## ZrNiAuIn (F-43m, cubic)
r²SCAN results
Zr-4d N(EF) per eV per Zr atom: 0.74
Ni-3d N(EF) per eV per Ni atom: 0.60
Au-5d N(EF) per eV per Au atom: 0.12
In-5s N(EF) per eV per In atom: 0.020
In-5p N(EF) per eV per In atom: 0.29

## La2O2Te (I4/mmm)
r²SCAN results
n(Te 5s) per atom summed over filled states: 1.7
centroid of the occupied Te 5s PDOS (E_VBM = 0): -9.89 eV
n(Te 5p) per atom summed over filled states: 4.7
centroid of the occupied Te 5p PDOS (E_VBM = 0): -1.40 eV